Simulation summary

compound & system & functional & remark & solute binding energy relative to a substitutional site in bulk RuAl, negative if bound [eV] \\
\hline
RuAl (CsCl prototype), Σ3 (112)[1$\bar{1}$0] symmetric tilt grain boundary, Sn on Ru site & replacing Ru at the most open boundary site, coverage of one solute atom per 0.87 nm² & DFT (r2SCAN) & not checked against measurements; the host has moments that may be an artifact & -0.35 \\
S substituting for Al at the coincidence interface of RuAl(110) with N-terminated TiN(111) & substituting on the most compressed Al site, one solute atom per 1.64 nm², matched at 13:21 surface cells, rotated by 11.3°, TiN strained by 1.7% and -1.2% & DFT (r2SCAN) & not checked against measurements; an idealized interface, with no sites tried inside the TiN & 0.02 \\